First-principles data

Crystal & Symmetry & System & Functional & Remark & Result \\
\hline
PbZn2O3 & Immm & - & MGGAC & - & harmonic mean of the directional hole effective masses 0.789 m_e \\
NaAlSiTe4 & I-4 & - & PBEsol & - & harmonic mean of the directional hole effective masses 0.752 m_e \\
Sr2HfPtO6 & C2/m & - & HSE06 & doubtful & harmonic mean of the directional hole effective masses 2.415 m_e \\
Rb3TaSeTe3 & R3m & - & TASK & - & harmonic mean of the directional hole effective masses 1.045 m_e \\
C12H10Cl2ZnN2O4 & P-1 & +3% [100] uniaxial strain & r2SCAN+D3(BJ) & doubtful & harmonic mean of the directional hole effective masses 1.895 m_e \\
ordered In0.75Ga0.25Se & R3m & - & LDA & - & harmonic mean of the directional hole effective masses 0.142 m_e \\
C5H8NO3PS & P21/c & at 4.5 GPa & rVV10 & doubtful: two programs disagree under rVV10 & harmonic mean of the directional hole effective masses 3.463 m_e \\
Cs2HfClBr5 & I4mm & - & PBEsol & doubtful & harmonic mean of the directional hole effective masses 1.198 m_e \\
wurtzite MgSe & - & -2.25% [11-20] uniaxial strain & GLLB-SC & - & harmonic mean of the directional hole effective masses 0.804 m_e \\
ordered Hf0.5Zr0.5GeO4 & Cm & - & r2SCAN & - & harmonic mean of the directional hole effective masses 2.414 m_e \\
PbSnSeTe & P63mc & - & LDA & - & harmonic mean of the directional hole effective masses 0.322 m_e \\
ordered Cu3VS2Te0.5Se1.5 & Cm & +1% (001) biaxial strain & PBEsol & - & harmonic mean of the directional hole effective masses 0.526 m_e; total energy per atom referenced to zero strain 0.835 meV per atom; mean in-plane stress (negative in compression) 0.733 GPa \\